Simulation summary

TaNb4Mn5 (P4/mmm, #123), (1 0 1)-oriented surface, 11.9 Å thick film; WC; density of states within about 0.2 eV of the Fermi level: 0.791 states/eV per atom